DFT results

monoclinic K2CaBr4 in C2/m, No. 12 / r²SCAN+D3(BJ)-ATM / hole mass (harmonic mean over directions): 1.302 m_e
HfZr2S3Se3 in Cm / BEEF-vdW / volume: 26 Å³ per atom